First-principles data

The reaction Si-H* + Zr(NMe2)4 → Si-Zr(NMe2)3* + HNMe2 (ligand exchange on a hydrogen-ended surface) on H-saturated Si(100)-(2×1) dimer surface, one H per dimer atom (1.18 nm² supercell) was studied in r²SCAN+rVV10, where its ZPE(TS) − ZPE(adsorbed state) equals -0.03 eV, its ZPE correction to the apparent activation barrier, measured from the separated reactants equals -0.02 eV, its ZPE correction to the adsorption energy of the unreacted adsorbed state equals 0.01 eV and its ZPE contribution to the overall reaction energy, with reactants and products both at infinite separation equals 0.11 eV.
The etch step (*O)Si(CH3)3 + HBr(g) → (*O)SiBr(CH3)2 + CH4(g) (HBr replacing CH3) on α-cristobalite SiO2(101) with 2.4 -OSi(CH3)3 nm⁻² and 2.4 OH nm⁻² (1.63 nm² supercell) was studied in r²SCAN+rVV10, where its ΔE_ZPE for the barrier measured from the adsorbed state equals 0.04 eV, its zero-point vibrational energy correction to the TS energy, with separated reactants as the zero of energy equals 0.09 eV, its ZPE correction to the adsorption energy before reaction equals 0.05 eV and its ZPE(separated products) − ZPE(separated reactants) equals 0.07 eV.
Within r²SCAN+rVV10, the reaction Ge (second layer) + Si (top layer) → Ge (top layer) + Si (second layer) (direct exchange between the top two layers; the two bonded atoms swap places directly, with no adatom or vacancy to help) on Cl-terminated Si(001)-(2×1) under −1.5% in-plane strain (2.29 nm² supercell) is found to have a ΔE_ZPE of activation of -0.05 eV and a ZPE correction to the reaction energy of 0.00 eV.